DFT results

We ran r²SCAN on Ba2 La1 O8 Ru1 Sr1 Zn1 (Amm2) (remark: doubtful: the cell and its end members may not have kept one structure) and found that its formation energy referenced to the Amm2 phases of Sr3LaRuZnO8 and Ba3LaRuZnO8 is 16.73 meV atom⁻¹.